Simulation summary

Formula & Space group & Case & Theory & Density of states within about 0.4 eV of the Fermi level [states/eV per atom] \\
\hline
orthorhombic V3B3C & Cmcm, #63 & - & optB88-vdW & 0.424 \\
hexagonal PtSn & - & - & r2SCAN+SOC & 0.323 \\
orthorhombic Mg8Ag2In & Imm2, #44 & - & LDA & 0.308 \\
Ta4Nb4CN3 & P3m1 & neutral N vacancy (site 1 of 3), 48-atom cell & r2SCAN & 0.460 \\